β-FeMoO4: calculated and measured properties

### Formation energy
| source | value | notes |
|---|---|---|
| experiment | -1060.2 kJ/mol, or -1.8314 eV/atom | formation enthalpy, monoclinic, 298 K |
| r2SCAN+U | -1.842 eV/atom | calculated |
| r2SCAN+U+rVV10 | -1.819 eV/atom | calculated |

### Density
| source | value | notes |
|---|---|---|
| experiment | 4.368 g/cm³ | β (MnMoO4 type, monoclinic), X-ray density |
| r2SCAN+U | 4.33 g/cm³ | calculated |
| r2SCAN+U+rVV10 | 4.39 g/cm³ | calculated |